DFT results

Compound  Space group  Case  Functional  Remark  Result
tetragonal CuGaGe  P4/nmm, #129  -  PET-MAD-S 1.6 (machine-learned potential)  -  formation enthalpy 0.04 eV per atom
tetragonal Ti<sub>6</sub>ReMoNi<sub>4</sub>  I4/mmm, #139  -  LDA (VWN)  doubtful: it includes the strain energy of another functional's geometry  formation energy referenced to the P4/mmm phases of Ti<sub>3</sub>MoNi<sub>2</sub> and Ti<sub>3</sub>ReNi<sub>2</sub> -3.873 meV atom⁻¹
cubic Zr<sub>2</sub>MoAu  Fm-3m, #225  -  HSE  -  C44 62.32 GPa; Poisson's ratio from the Hill-averaged bulk and shear moduli 0.344; longitudinal wave velocity of the polycrystalline aggregate 4.714 km/s; polycrystalline transverse sound velocity 2.297 km/s; Debye temperature from elastic constants 288.3 K
CaHgI2  #166  -  HSE  -  calculated minimum vertical band gap 4.112 eV
Pb4SnS3Se2  Imm2  -3% biaxial strain in the (100) plane  HSE12s+SOC  -  atomic volume 26.2 Å³/atom
monoclinic Pb<sub>2</sub>Si<sub>3</sub>C<sub>3</sub>  Pm, #6  -  PET-OMat-S (machine-learned potential)  -  atomic volume 16.7 Å³/atom
tetragonal InTiPt<sub>6</sub>  P4/mmm, #123  -  r²SCAN  -  atomic volume 15.6 Å³/atom
BaCa4O5  C2/m  -  r²SCAN  -  static k value 23.3